Calculated properties

Calculations on Mo growth on the Mo(110) surface by thermal ALD with Mo(acac)3/O$_{2}$/NH$_{3}$ cycles (doses: 10 Pa for 2 s then 100 Pa for 10 s then 100 Pa for 10 s, with 5 s purges, acac: acetylacetonate) with a mean-field microkinetic model on RPBE//rev-vdW-DF2 (worse than guessing on published processes) (remark: this model missed its lab check; the precursor already loosens a ligand as it lands; the model has no sink for the precursor's carbon, so any that stays limits growth; saturation is unsure, as dense layers rebuild the surface; self-limited growth) yield a net Mo atom uptake per ALD cycle at 400 °C of 0.80 atoms/nm².